Formula	Space group	System	Theory	Remark	Result
YMn₇O₁₂	Im3̄	Pb_Mn (4-fold site), site fraction 1/14	HSE	not the ground state; doubtful	total magnetization of the cell 51 μ_B
K2NiF4-type Ba₂SnO₄	-	C_O (next to 1 Sn), site fraction 1/20	GGA-PBEsol	-	total magnetization of the cell 2 μ_B; largest local spin magnetic moment μ_spin 1.150 μ_B
SrCaCu₂F₈	I4̄	neutral Liᵢ, 24-atom supercell	r²SCAN	-	total magnetization of the cell 3 μ_B; largest local spin magnetic moment μ_spin 0.673 μ_B
Rb2RhF6	P-3m1	neutral Li interstitial, 27-atom cell	r2SCAN+rVV10	-	total magnetization of the cell 2 μ_B; largest local spin magnetic moment μ_spin 0.637 μ_B
BaAlBO₃F₂	P6₃/m	neutral V_B, 48-atom supercell	DFT-LDA	-	total magnetization of the cell 3 μ_B; largest local spin magnetic moment μ_spin 0.913 μ_B
RbInMo₂O₈	P3̄m1	N_O (1-fold site), site fraction 1/24	r²SCAN	-	total magnetization of the cell 1 μ_B; largest local spin magnetic moment μ_spin 0.627 μ_B
Bi₂Sb₂S₃Te₃	-	Pb_Bi in a sheet, site fraction 1/4	SCAN+rVV10	doubtful	total magnetization of the cell 1 μ_B; largest local spin magnetic moment μ_spin 0.114 μ_B
spinel GeCu₂O₄	I4₁/amd	P_Cu, site fraction 1/8	GGA-PBEsol	doubtful: it relaxed to a cell whose proportions differ from the given one's by over 8%	total magnetization of the cell 0.613 μ_B; largest local spin magnetic moment μ_spin 0.497 μ_B